Computed values

PBEsol predicts that Ca and Zr co-doped wurtzite AlN (8.33% and 8.33% of cation sites, respectively) ((0001) film, +2% epitaxial strain, one Al40Ca4Zr4N48 SQS supercell) (remark: not checked against measurements) has a static dielectric constant perpendicular to c at fixed strain of 9.92 and a low-frequency dielectric constant for E ∥ c, clamped cell of 12.97.
LDA predicts that wurtzite-type AlN substituted with calcium on 12.5% of the cation sites and compensating nitrogen vacancies on 4.17% of the nitrogen sites (σ = 0, single SQS configuration, Al42Ca6N46) has a static dielectric constant perpendicular to c at fixed strain of 9.78 and a low-frequency dielectric constant for E ∥ c, clamped cell of 11.84.
HSE06 predicts that wurtzite ZnO with Li on 4.17% of the cation sites and Sc on 4.17% of the cation sites (stress-free, one quasi-random Zn44Li2Sc2O48 cell) (remark: not checked against measurements) has a static dielectric constant perpendicular to c at fixed strain of 8.16 and a low-frequency dielectric constant for E ∥ c, clamped cell of 9.31.
PBEsol gives Li and B co-doped wurtzite ZnO (16.7% and 16.7% of cation sites, respectively) (σ = 0, single SQS configuration, Zn32Li8B8O48) (remark: not checked against measurements) a static dielectric constant perpendicular to c at fixed strain of 10.01 and a low-frequency dielectric constant for E ∥ c, clamped cell of 10.60.
PBEsol predicts that wurtzite-type Al0.67Sc0.33N substituted with beryllium on 6.25% of the cation sites and compensating nitrogen vacancies on 2.08% of the nitrogen sites (σ = 0, single SQS configuration, Al29Sc16Be3N47) has a static dielectric constant perpendicular to c at fixed strain of 10.54 and a low-frequency dielectric constant for E ∥ c, clamped cell of 14.51.
LDA gives Sc-substituted wurtzite AlN (41.7% cation-site substitution) ((0001) film, +2% epitaxial strain, one Al28Sc20N48 SQS supercell) (remark: not checked against measurements) a static dielectric constant perpendicular to c at fixed strain of 10.48 and a low-frequency dielectric constant for E ∥ c, clamped cell of 21.69.
PBEsol gives Mg-substituted wurtzite ZnO (16.7% cation-site substitution) ((0001) film, -2% epitaxial strain, one Zn40Mg8O48 SQS supercell) (remark: not checked against measurements) a static dielectric constant perpendicular to c at fixed strain of 8.58 and a low-frequency dielectric constant for E ∥ c, clamped cell of 9.32.
r2SCAN gives Li and P co-doped wurtzite GaN (8.33% and 8.33% of cation sites, respectively) (σ = 0, single SQS configuration, Ga40Li4P4N48) (remark: not checked against measurements) a static dielectric constant perpendicular to c at fixed strain of 10.97 and a low-frequency dielectric constant for E ∥ c, clamped cell of 12.80.
r2SCAN gives B-substituted wurtzite Al0.67Sc0.33N (8.33% cation-site substitution) ((0001) film, +3% epitaxial strain, one Al28Sc16B4N48 SQS supercell) (remark: not checked against measurements) a static dielectric constant perpendicular to c at fixed strain of 10.66 and a low-frequency dielectric constant for E ∥ c, clamped cell of 18.54.
r2SCAN predicts that Zn and Hf co-doped wurtzite Al0.67Sc0.33N (4.17% and 4.17% of cation sites, respectively) (σ = 0, single SQS configuration, Al28Sc16Hf2Zn2N48) has a static dielectric constant perpendicular to c at fixed strain of 9.78 and a low-frequency dielectric constant for E ∥ c, clamped cell of 13.78.
LDA predicts that Na and In co-doped wurtzite ZnO (4.17% and 4.17% of cation sites, respectively) (σ = 0, single SQS configuration, Zn44Na2In2O48) (remark: not checked against measurements) has a static dielectric constant perpendicular to c at fixed strain of 9.52 and a low-frequency dielectric constant for E ∥ c, clamped cell of 10.42.
HSE06 gives wurtzite Al0.75Sc0.25N with La on 2.08% of the cation sites (stress-free, one quasi-random Al35Sc12LaN48 cell) a static dielectric constant perpendicular to c at fixed strain of 9.31 and a low-frequency dielectric constant for E ∥ c, clamped cell of 12.40.